Computed values

## Ti4Sn2BN (space group P-3m1, no. 164)
r²SCAN results
colour CIELAB (L*): 78
colour CIELAB (a*): 0.00
colour CIELAB (b*): 2
colour CIELAB (C*): 2

## Zr4TiSiSb2 (space group I4/mcm, no. 140)
r²SCAN results
resistivity times mean free path along worst axis: 35.0 ×10⁻¹⁶ Ω m²

## AgSn4Se8 (space group R-3m, no. 166)
r2SCAN+rVV10 results
states at Fermi level with spin-orbit coupling: 0.16 per eV per atom

## Rb4AuBr3 (space group Cmmm, no. 65)
r2SCAN+rVV10 results
hole mass (along c): 1.5 m_e
hole mass (along b): 23 m_e

## Sc3NbO (space group Pm-3m)
r²SCAN results
bulk modulus: 106 GPa

## Pd6PtAu5 (space group Immm, no. 71)
r²SCAN results
mean interband ε2 from 800 to 2500 nm: 42

## CaFeIrGe2 (space group I-4m2)
r²SCAN results
remark: metallic, and in good metals electrons carry most of the heat
bulk over shear modulus: 2.00
longitudinal sound speed: 4.68 km/s
transverse sound speed: 2.56 km/s
mean sound speed: 2.86 km/s
Debye temperature: 328 K
minimum lattice thermal conductivity: 0.81 W/(m K)

## Ti4CuInC2 (space group P-6m2, no. 187)
r²SCAN results
mean Bader basin volume (Ti): 10.0 Å³
mean Bader basin volume (Cu): 20.1 Å³
mean Bader basin volume (In): 25.2 Å³
mean Bader basin volume (C): 13.3 Å³